An I atom (in I3Ti; bonded to Ti; one of 2 alike) of reacted TiI4 (split into I3Ti (on Ni) and I (on Al and Ni)) on bare NiAl(110) (coverage 1.08 per nm²) was studied in RPBE ΔSCF on r²SCAN+rVV10 geometries (remark: not checked against measurements; other products may be lower), where its core-level I 3d5/2 binding-energy shift (relative to I bonded to Ti in gaseous titanium tetraiodide, after adding the adsorbate-free surface's work function) equals -1.84 eV. Within PBEsol ΔSCF on r²SCAN+rVV10 geometries, an I atom (bonded to Zr; one of 4 alike) of intact adsorbed ZrI4 on α-cristobalite SiO2(101) with 4.9 single silanols per nm² (coverage 0.61 per nm²) (remark: not checked against measurements) is found to have an I 3d5/2 core-level shift with respect to Zr-bound I in gaseous ZrI4 of -1.11 eV.